Calculated properties

Formula & Space group & System & Method & Remark & Result \\
\hline
Ni3In2Sn3 & R-3m & - & MS0 & doubtful: it includes the strain energy of another functional's geometry & ΔE$_{f}$ 0.2 eV atom⁻¹ \\
SnBiS & C2/m & - & DFT (LDA) & - & DOS within ~0.2 eV of E$_{F}$ 0.236 states/eV per atom \\
TaNbN$_{2}$ & Imm2 & - & DFT-PBEsol & without LO-TO splitting & highest-frequency Γ mode without LO–TO splitting 595 cm⁻¹ \\
InGaAs2 & Cmmm & - & DFT-r2SCAN & - & reflectance at 589 nm 68.27 %; 589 nm refractive index 3.179; k (589 nm) 4.755; 193 nm refractive index 0.604; k (193 nm) 2.286 \\
Au$_{3}$AgPb$_{4}$ & R3 & constrained to the Au$_{3}$AgSn$_{4}$ lattice & DFT-PBEsol & - & DOS within ~0.2 eV of E$_{F}$ 0.395 states/eV per atom \\
Ba$_{2}$AgAu$_{4}$Sb$_{3}$ & P$\bar{4}$m2 & +1.5% axial strain in the [110] direction & optB88-vdW & - & calculated band-gap energy 0.0 eV \\
PtPd$_{3}$Ge$_{4}$ & Pm & shear strain of +1.12% between the [100] and [010] directions & DFT (LDA) & - & DOS within ~0.2 eV of E$_{F}$ 0.272 states/eV per atom \\
MgLa3N & Pmmm & -1% biaxial strain in the (010) plane & DFT-r2SCAN & - & DOS within ~0.2 eV of E$_{F}$ 0.970 states/eV per atom; E$_{strain}$ 1.352 meV per atom; ⟨σ$_{∥}$⟩ (tension positive) -0.749 GPa \\
Mg$_{2}$HgMnTe$_{4}$ & P3m1 & - & DFT-PBEsol & not the ground state & direction-averaged hole mass m$_{h}$ (harmonic mean) 0.235 m_e; largest on-site spin moment 4.273 Bohr magnetons; median optical transition energy 3.928 eV \\
Mg$_{2}$ZrTiO$_{6}$ & R3 & - & DFT-PBEsol & - & strong-absorption onset (α = 10 μm⁻¹) 3.790 eV; reflectance at 589 nm 16.33 %; 589 nm refractive index 2.356; k (589 nm) 0.000; 193 nm refractive index 2.108; k (193 nm) 1.170 \\
Fe$_{3}$Ni$_{5}$ & R$\bar{3}$m & biaxially strained by -0.8% in the (0001) plane & DFT-PBEsol & - & DOS within ~0.2 eV of E$_{F}$ 0.886 states/eV per atom; spin polarisation of the electronic states near the Fermi level -43.16 %; largest on-site spin moment 2.438 Bohr magnetons; E$_{strain}$ 2.056 meV per atom; ⟨σ$_{∥}$⟩ (tension positive) -3.697 GPa \\
sulfur & C2/m & - & rev-vdW-DF2 & - & m$_{e}$* 0.65 m_e \\
Ba2Na3Se2Te2 & I4/mmm & - & DFT-HSE06 & - & calculated band-gap energy 0.0 eV \\
PbTiTeO$_{6}$ & P$\bar{6}$c2 & - & MACE-MPA-0 (machine-learned potential) & - & G$_{Hill}$ 33.66 GPa; Young's modulus (Voigt–Reuss–Hill average) 89.53 GPa; C$_{11}$ 181.6 GPa; C$_{12}$ 97.70 GPa; C$_{13}$ 41.77 GPa; C$_{33}$ 111.4 GPa \\
Nb$_{4}$FeIr$_{3}$ & I4/mmm & - & DFT-PBEsol & - & C$_{33}$ 403.8 GPa; C$_{44}$ 117.9 GPa; Poisson's ratio from the Hill-averaged bulk and shear moduli 0.357; polycrystalline longitudinal elastic wave velocity v$_{l}$ 5.247 km/s; transverse acoustic velocity v$_{T}$ in polycrystalline form 2.476 km/s; Θ$_{D}$ (elastic) 335.1 K \\
BaSrSnS$_{4}$ & I4mm & - & DFT-r2SCAN & - & volume 27 Å3/atom \\
BaMn2Si2 & I4/mmm & - & vdW-DF2 & - & DOS within ~0.2 eV of E$_{F}$ 0.678 states/eV per atom; largest on-site spin moment 2.752 Bohr magnetons \\
Cs$_{2}$RbZn$_{12}$As$_{9}$ & Cmmm & - & DFT-PBEsol & - & volume 22 Å3/atom \\
InAl$_{3}$Se$_{4}$ & P6$_{3}$mc & constrained to the InAl$_{3}$Te$_{4}$ lattice & rev-vdW-DF2 & - & median optical transition energy 4.244 eV \\
CdHgSSe & P3m1 & - & DFT-PBEsol & - & C$_{44}$ 12.42 GPa; Poisson's ratio from the Hill-averaged bulk and shear moduli 0.376; polycrystalline longitudinal elastic wave velocity v$_{l}$ 3.392 km/s; transverse acoustic velocity v$_{T}$ in polycrystalline form 1.513 km/s; Θ$_{D}$ (elastic) 169.7 K \\
Fe3PdPtNi7 & Pmmm & - & DFT-r2SCAN & - & density ρ 10.35 g/cm3; mean nearest-neighbour distance 2.495 Å; a-axis lattice constant 3.657 Å; lattice constant b 3.672 Å; cell length c 10.51 Å; average distance from the Pd site to its 12 nearest neighbors 2.629 Å \\
LiAgCu$_{4}$Ga$_{2}$S$_{8}$ & Amm2 & - & DFT-PBEsol & - & DOS within ~0.4 eV of E$_{F}$ 0.623 states/eV per atom \\
fcc argon & Fm$\bar{3}$m & biaxially strained by +0.8% in the (111) plane & DFT (LDA) & - & E$_{strain}$ 0.172 meV per atom; ⟨σ$_{∥}$⟩ (tension positive) 0.113 GPa \\
cadmium manganite & Imma & - & DFT-HSE06 & - & G$_{Hill}$ 52.89 GPa; Young's modulus (Voigt–Reuss–Hill average) 140.5 GPa; largest on-site spin moment 4.230 Bohr magnetons; Poisson's ratio from the Hill-averaged bulk and shear moduli 0.328; polycrystalline longitudinal elastic wave velocity v$_{l}$ 6.010 km/s; transverse acoustic velocity v$_{T}$ in polycrystalline form 3.041 km/s \\